Task: estimate the DFT-r2SCAN result for monoclinic Ti6Ge (space group C2/m) (spin-unpolarized).
Answer: E_form -0.20 eV/atom

Task: estimate the r²SCANh result for monoclinic chromium(III) vanadate (CrVO4) (space group Cc).
Answer: E_form -2.48 eV/atom

Task: estimate the DFT-r2SCAN result for triclinic Ca2Cu2Te3 (space group P-1).
Answer: E_form -1.10 eV/atom

Task: estimate the r²SCAN+rVV10 result for rhombohedral Zr2Fe3Co (space group R-3m).
Answer: E_form -0.21 eV/atom

Task: estimate the r²SCAN+rVV10 result for GeMoO5 (space group Cc).
Answer: E_form -1.94 eV/atom

Task: estimate the r²SCAN+rVV10 result for Cu2TaO4 (space group P-1).
Answer: E_form -1.84 eV/atom

Q: What does r²SCANh give for rhombohedral Lu2CuFeO5 (space group R3m)?
A: The E_form is -2.73 eV/atom.

Task: estimate the DFT-r2SCAN result for triclinic Zr2GeO2 (space group P-1).
Answer: E_form -2.54 eV/atom